crystal, case, functional, remark, result
otherwise Cl-passivated Si(001)-2×1 surface with rebonded SB steps, "reaction Cl* + H* → HCl(g) (recombinative desorption) at two neighbouring rebonded atoms at a step's foot (Si-Cl and Si-H), A = 4.73 nm² per surface cell", rev-vdW-DF2//r2SCAN+rVV10, not checked against measurements, "reaction energy (to the separated products) 3.08 eV; reaction energy (to the adsorbed products, before desorption) 2.60 eV; desorption energy of the gaseous product 0.48 eV"
amorphous Si3N4 with 4.3 NH2 and 4.3 NH per nm², "reaction N-H* + Mo(NMe2)4 → N-Mo(NMe2)3* + HNMe2 (Mo(NMe2)4 = tetrakis(dimethylamido)molybdenum), 1.16 nm² cell", HSE06-D3(BJ)//r2SCAN+rVV10, not checked against measurements; a structure isn't fully relaxed; its edge-sharing tetrahedra may be unusually reactive; one patch of a glass that a learned potential made; the gaseous product is hardly bound there; the slab has a lower form, reaction energy (from the separated reactants to the adsorbed products) -0.43 eV
chlorine transfer from adsorbed SiCl3 to the Si-terminated (10-11) surface of hexagonal MoSi2 to form adsorbed SiCl2, -, optB88-vdW//rev-vdW-DF2, not checked against measurements, reaction energy (each species adsorbed separately) -0.79 eV
the reaction AlH(CH3)2Cl* → Al(CH3)2Cl* + H* on Al/Ir-terminated IrAl(110), -, r2SCAN+rVV10//rev-vdW-DF2, this method puts whole depositions too far uphill; a bond is so stretched that an adsorbate may be little more than its pieces, reaction energy (each species adsorbed separately) -0.03 eV
the reaction CH3CH2C(C)O* + O* → CH3CHC(C)O* + OH* on Mo(321), -, r2SCAN+rVV10//rev-vdW-DF2, not checked against measurements, reaction energy (each species adsorbed separately) 0.53 eV
amorphous SiO2 with 4.1 OH per nm², "reaction [C6H4N3]* + RuO4 → [C6H4N3]O2RuO2* at a full inhibitor layer of benzotriazole (bound by benzotriazole + OH* → C6H4N3* + H2O; 2.1 per nm²), less one molecule per cell,, 1.45 nm² cell", optB88-vdW//r2SCAN+rVV10, not checked against measurements; one patch of a glass that a learned potential made; the reference layer relaxed to a lower form; the slab has a lower form, reaction energy (from the separated reactants to the adsorbed products) -0.69 eV
clean Ru(0001), "reaction AlMe3 → AlMe2* + Me* (AlMe3 = trimethylaluminium) at a full inhibitor layer of (dimethylamino)trimethylsilane (bound by SiMe3(NMe2) → SiC5H14N* + ½ H2; 1.9 per nm²), less one molecule per cell,, A = 1.57 nm² per cell", rev-vdW-DF2//r2SCAN+rVV10, not checked against measurements, reaction energy (from the separated reactants to the adsorbed products) -1.90 eV
Hf2Si2O5N2 glass, "reaction Hf-N + H2O → Hf-OH + H-N of one molecule with one Hf-N bond, minimum encountered when sampling such bonds", r2SCAN on r2SCAN+rVV10 geometries, the same calculation in r2SCAN+rVV10 missed its lab check on reaction energies; a learned potential made the glass; the search is unsure in glasses with a metal; the attacked bond doesn't fully break, "reaction energy (from the free gas and the empty glass, negative if favourable) -1.51 eV"
OSG (SiCOH) with one methyl group per Si atom (modeled as Si22C22O33H66), "reaction Si-CH3 + H2 → Si-H + CH4 of one molecule with one Si-CH3 bond, attack on Si bonded to 3 O and 1 C, cleaving one typical 1.85 Å bond to C that carries 3 H and 1 Si, at 110°, 111° and 112° to that bond", rev-vdW-DF2 on r2SCAN+rVV10 geometries, the same calculation in r2SCAN+rVV10 missed its lab check on reaction energies; the glass is a bond-switching model, "reaction energy (from the free gas and the empty glass, with the by-product removed to the gas, negative if favourable) -0.04 eV"
cyclo[CCCH2CHCCHCHCH2]* → cyclo[CCCH2CHCCCHCH2]* + H* on Rh(211), -, optB88-vdW//rev-vdW-DF2, not checked against measurements, reaction energy (each species adsorbed separately) -0.30 eV
elementary step CH2CHCH2* → CH2CHCH* + H* at the Co/Si-terminated (100) surface of CoSi, -, rev-vdW-DF2, not checked against measurements, reaction energy (each species adsorbed separately) 0.49 eV
Si0.5Ge0.5(100)-(2×1) with one H per dimer atom, "etch step F2(g) → 2 F (together on its neighbour Si), with the surface's Ge-Si and Si-H parted (the first reaction of F2 near the Ge-Si dimer bond of (*Si)2(*SiH)GeH), four-coordinate germanium site, initial bond distances 1.54 Å to hydrogen and 2.40, 2.41 and 2.44 Å to silicon, 1.22 nm² cell", RPBE//r2SCAN+rVV10, not checked against measurements; one random arrangement of the alloy; other bonds change too, reaction energy (from the separated reactants to the product) -6.62 eV
amorphous TiO2 film surface with an areal OH density of 4.1/nm², "reaction [C5H6N]* + Ru(tmm)(CO)3 → [C5H6N]Ru(tmm)(CO)2* + CO (Ru(tmm)(CO)3 = tricarbonyl(trimethylenemethane)ruthenium) at a full inhibitor layer of pyridine (bound by pyridine + H* → C5H6N*; 1.4 per nm²), A = 1.46 nm² per cell", r2SCAN+rVV10, "not checked against measurements; a product has no bond to the surface, and might desorb; one patch of a glass that a learned potential made; other bonds change too; the reference layer relaxed to a lower form", reaction energy (from the separated reactants to the adsorbed products) 0.99 eV; reaction energy (from the separated reactants to the separated products) 1.20 eV
bond scission of adsorbed AlHCl that gives AlCl* and H* on tungsten (110), -, RPBE//rev-vdW-DF2, this method puts whole depositions too far uphill, reaction energy (each species adsorbed separately) -0.16 eV
Cu(111) with 1.1×10¹⁴ cm⁻² Cl adsorbed on the terrace, "etch step *CuCl + *Cl → CuCl2(g) (the Cu is an adatom, and takes Cl from the terrace), surface area of 0.88 nm² per cell", r2SCAN+rVV10, not checked against measurements; the open-shell product is less sure, reaction energy (to the separated products) 3.28 eV; desorption energy of the gaseous product 3.40 eV
reaction Ir(acac)(CO)2* → Ir(CH3C(O)CC(CH3)O)(CO)2* + H* on Ir(111) precovered with 5.0 O per nm², "1.61 nm² cell, acac: acetylacetonate", RPBE//rev-vdW-DF2, this method puts whole depositions too far uphill, reaction energy (each species adsorbed separately) 0.15 eV
amorphous Al2O3 with 7.2 OH per nm², "reaction O-H* + Hf(MeCp)2Me(OMe) → O-Hf(MeCp)2Me* + MeOH (Hf(MeCp)2Me(OMe) = methoxo(methyl)bis(methylcyclopentadienyl)hafnium), 2.22 nm² cell", optB88-vdW//r2SCAN+rVV10, not checked against measurements; one patch of a glass that a learned potential made; the slab has a lower form, reaction energy (from the separated reactants to the adsorbed products) -1.59 eV; reaction energy (from the separated reactants to the separated products) -0.97 eV; desorption energy of the gaseous product 0.62 eV
CH3CHC* → CH2CHC* + H* step on the Si-terminated PtSi(011) slab (axes b < a < c), -, rev-vdW-DF2, not checked against measurements; the surface itself rearranges, reaction energy (each species adsorbed separately) -0.37 eV
reaction SiH4* + Cl* → SiH3* + HCl* on Si-terminated C54-TiSi2(111) precovered with 7.3 Cl per nm², in-plane cell area 1.36 nm², optB88-vdW//rev-vdW-DF2, not checked against measurements; the surface itself rearranges; the layer rearranges into a lower form than its reference; an adsorbed state may be short-lived; the layer has a lower arrangement that the search missed; may include a further rebuilding of the surface, reaction energy (each species adsorbed separately) 0.57 eV
the reaction Mo(N(CH3)2)2(NH2)* → Mo(N(CH3)2)2(NH)* + H* on Mo/N-terminated β-Mo2N(001), -, RPBE//rev-vdW-DF2, this method puts whole depositions too far uphill, reaction energy (each species adsorbed separately) 0.41 eV
the reaction CH3CH* → CH2CH* + H* on Si-terminated ZrSi2(021) (axes c < a < b), -, rev-vdW-DF2, not checked against measurements, reaction energy (each species adsorbed separately) -0.39 eV
surface reaction CHNH2* → CNH2* + H* on the Al-terminated γ-TiAl(110) surface, -, rev-vdW-DF2, not checked against measurements, reaction energy (each species adsorbed separately) -0.65 eV
clean m-ZrO2(-111), "etch step (*F)3(*O)2(*OH)ZrF → the surface without it + ZrF4(g) (ZrF4 leaving; once the site has reacted with 4 HF), surface area of 1.33 nm² per cell", r2SCAN+rVV10, not checked against measurements, reaction energy (to the separated products) 4.13 eV
the reaction CH3NH* → CH3N* + H* on Si-terminated TaSi2(10-12), -, r2SCAN+rVV10//rev-vdW-DF2, not checked against measurements, reaction energy (each species adsorbed separately) -0.17 eV